Compound, System, Method, Remark, Result
low-density amorphous InGaZnO4 (5.24 g/cm³), "O atom (neighbours Ga at 1.82 Å (which has 3 O), Zn at 1.89 Å (4 O), Zn at 1.94 Å (4 O); 2.87 Å from the defect) at interstitial H (charge -1; as H on metal; nearest metals Ga at 1.6 Å, Zn at 3.1 Å, Zn at 3.2 Å, Ga at 3.2 Å and Zn at 3.3 Å)", HSE06 ΔSCF on r2SCAN geometries, "not checked against measurements; a learned potential made the glass; usually not the lowest form at this charge; without the cell's charged background, about 0.2 eV higher per unit of positive charge", ΔE_B(O 1s) with respect to the pristine-film O average -0.69 eV
Q³ α-cristobalite SiO2(101) surface (4.9 SiOH nm⁻²), "band of the Si-O stretch of OH bonded to Si (mixed with the motion of the slab's own bonds; one mode per cell) at the reacting site before the step O-SiH2I* + H2O → O-SiH2(OH)* + HI (earlier: SiH2I2 binds at O-H and loses I as HI), 1.6 nm² surface cell", DFT-PBEsol, not checked against measurements, IR intensity per cell from the dynamic dipole normal to the surface 44 km/mol